Simulation summary

HfTiAuN [Cmcm] was studied in DFT (r2SCAN), where its EFG Vzz (Hf) equals -14.4 ×10²¹ V/m², its Hf-site field-gradient asymmetry parameter equals 0.57, its Hf NQCC (absolute value) equals 1176 MHz and its maximum hafnium nuclear quadrupole resonance (NQR) frequency equals 244 MHz.

Within DFT (r2SCAN), Au2 In1 Ni2 [P4/mbm, No. 127] is found to have an EFG Vzz (Au) of 18.6 ×10²¹ V/m² and an Au-site field-gradient asymmetry parameter of 0.55.

Within r2SCAN+rVV10, Ba4 Pd1 Rh1 [C2/c, No. 15] is found to have an enthalpy of formation of -0.3 eV atom⁻¹.

Within r2SCAN+U, Cl2 F3 Pu2 [C2/m, No. 12] is found to have a convex hull distance ΔE_hull of 19 meV per atom.

Within r2SCAN+rVV10, cubic CaAuBi is found to have a DOS at EF with SOC of 0.09 per eV per atom.

Within r2SCAN+rVV10, a tetragonal ZnSnAs2 (101)/tetragonal AgInS2 (101) stack, lattice match 2 (remark: this method missed its lab check) is found to have a valence band lineup (ZnSnAs2 measured from AgInS2) of 0.35 eV and a conduction band lineup (ZnSnAs2 measured from AgInS2) of -0.17 eV.

Fe2 Ge1 La1 N1 [Cmcm, No. 63] was studied in DFT (r2SCAN), where its EFG Vzz (Fe) equals -1.96 ×10²¹ V/m² and its Fe-site field-gradient asymmetry parameter equals 0.06.

Within HSE06+SOC, Bi2WO6 (BWO) [P42/mnm, No. 136] is found to have an intrinsic electrical conductivity in the a direction divided by the relaxation time at 900 K of 1.9e-05 ×10¹⁸ per Ω m s and a c-axis electrical conductivity per relaxation time σ/τ of the undoped material at 900 K of 3.3e-05 ×10¹⁸ per Ω m s.

Within DFT (r2SCAN), the 193Ir Mössbauer spectrum of Ca2 Ga1 Ir1 O6 [P21/c, No. 14] is found to have an Ir quadrupole splitting of 3.41 mm/s, an EFG Vzz (Ir) of 22.0 ×10²¹ V/m² and an Ir-site field-gradient asymmetry parameter of 0.19.

amorphous Ti42Bi33Nb25 oxide was studied in DFT (r2SCAN) (remark: a learned potential made the glass), where its static dielectric constant ε0 equals 31.211.

Within r2SCAN+rVV10, Ba2 In1 Ni2 [C2/m, No. 12] is found to have a resistivity–mean free path product along the worst axis of 62.4 ×10⁻¹⁶ Ω m².

Within DFT (r2SCAN), Mg1 Pt3 Rh1 [Cmcm, No. 63] is found to have an EFG Vzz (Rh) of -1.35 ×10²¹ V/m² and a Rh-site field-gradient asymmetry parameter of 0.18.